Computed values

GGA-PBEsol predicts that Ag1 La2 Nd1 (I4/mmm) has a heat of formation of -0.1 eV/atom.